r²SCANh predicts that tetragonal CuLiO (space group I4/mmm, No. 139) has a calculated Eg^dir of 2.78 eV, a density ρ of 4.27 g/cm^3 and an energy relative to the most stable decomposition products of -3 meV/atom. an optimally tuned hybrid (PBE-based) predicts that orthorhombic Ti2Ca3O7 (space group Cmc21, No. 36) has a calculated Eg,dir − Eg,fund (OT hybrid functional) of 0.05 eV, a short-range HFX fraction αSR (tuned) of 25.6 % and a ⟨r²⟩ − ⟨r⟩² of the Wannier function used for tuning of 1.18 Å². r2SCAN gives the (10-17) surface of Zr2Nb2C3 (space group R-3m) a WF of 3.92 eV. derived from the RPA on the spins' coupling (on r²SCAN+U's orbitals) predicts that AgCrS2 (space group R3m) (remark: too small to rank the orders) has a ΔE_RPA = E(FM) − E(lowest antiparallel order) of -1.1 meV per magnetic atom. G0W0 with spin-orbit coupling predicts that orthorhombic Zr2Sr3O7 (space group Ccce, No. 68) has a calculated band gap of 6.08 eV. PBEsol+DMFT at 600 K, paramagnetic gives tetragonal NbTi4N4 (space group I4/m, No. 87) a mass enhancement m*/m from DFT+DMFT of 1.17, a Sommerfeld coefficient γ per formula unit from DMFT of 12.6 mJ/(mol K²), an instantaneous local moment from dynamical mean-field theory of 1.671 μB, a long-time μ_loc (DMFT) of 0.13 μB and a PM-state E_gap (DMFT) of 0.0 eV. r2SCAN predicts that rhombohedral TiMgN2 (space group R-3m, No. 166) has a density ρ of 4.27 g/cm^3, an energy relative to the most stable decomposition products of -120 meV/atom and a cohesive energy Ec of 5.56 eV/atom. r²SCAN+U gives monoclinic cobalt(II) arsenate (space group P21/c, No. 14) a heat of formation of -1.43 eV/atom. Experiment gives Co3(AsO4)2 (phase not stated) a formation enthalpy of -1864.3 kJ/mol, or -1.4863 eV/atom (298.15 K). PBEsol+DMFT at 600 K with a fixed double counting gives L10 CrPt (space group P4/mmm) a DMFT magnetic-ion character of the band-edge states (lesser of the two edge values, 0 if there is no gap or a broad band defines it) of 0.00 %. r2SCAN gives monoclinic NiHf2P (space group P21/m, No. 11) an average volume per atom of 16.1 Å3/atom. r2SCAN predicts that hexagonal Sc5Sb3S (space group P63/mcm, No. 193) has a density ρ of 5.39 g/cm^3, an energy relative to the most stable decomposition products of 4 meV/atom, a cohesive energy Ec of 4.69 eV/atom and a density of states at the Fermi level of 0.618 per eV per atom. r²SCAN+U predicts that titania(H) (spin-unpolarized) has a density ρ of 3.43 g/cm^3. Measurements on TiO2 (hollandite TiO2(H), I4/m) find a density of 3.46 g/cm³. r2SCAN predicts that Ca2Ti3O8 (space group C2/m) has an average volume per atom of 12.3 Å3/atom. PBEsol predicts that trigonal Sn2In3Au4Sb (space group P3m1, No. 156) has an average volume per atom of 23.4 Å3/atom. r2SCAN predicts that Mn2ZnN (space group Cmcm) has a G of 86 GPa and an E-modulus of 202 GPa. r2SCAN predicts that a rhombohedral Ti3MnSe6(2-1-16) slab (space group R-3, No. 148) has a WF of 4.75 eV. diffusion Monte Carlo on cohesion (with LDA's fixed nodes, against r²SCAN+rVV10) gives MgCN2 (space group R-3m) a diffusion Monte Carlo correction to the cohesive energy of -0.13 eV/atom. HSE06+D3 gives CuTaS3 (space group Pnma) a heat of formation of -0.85 eV/atom. r2SCAN predicts that monoclinic Mg5P8 (space group C2/m, No. 12) has a heat of formation of -0.52 eV/atom. r²SCAN+U gives bixbyite-type iron(III) oxide an energy lowering from the most stable collinear to a non-collinear spin structure of 0.0 meV per magnetic atom, an energy lowering due to spin noncollinearity with the structure frozen of 4.2 meV per magnetic atom, a stabilisation energy of non-coplanar magnetic order with respect to the lowest-energy planar or collinear order of 0.0 meV per magnetic atom, a stabilization energy of the most stable spin configuration found, collinear or not, relative to the trial's own configuration of 0.0 meV per magnetic atom, a net magnetic moment per magnetic atom with unconstrained spin directions of 0.00 μB and a magnetization allowing for noncollinear spins of 0.00 T. PBEsol+DMFT at 600 K with a fixed double counting gives rhombohedral ZnFe6 (space group R-3m, No. 166) (double counting: fixed, bands: pbesol, kelvin: 600) a DMFT magnetic-ion character of the band-edge states (lesser of the two edge values, 0 if there is no gap or a broad band defines it) of 0.00 % and a site-averaged persistent magnetic moment μ_Fe in DMFT of 1.80 μB. r²SCAN+rVV10 predicts that 2H-niobium disulphide has a largest local moment of 0.42 μB, a saturation magnetization of 0.00 T and an E(lowest non-FM order) − E(FM) of -6 meV per magnetic atom. r2SCAN gives Cr5BeB4 (space group P4/m) a net magnetization of 0.00 Bohr magnetons per atom. r²SCAN+rVV10 predicts that orthorhombic lithium aluminum selenide (space group Pna21, No. 33) has a bulk modulus B of 42 GPa.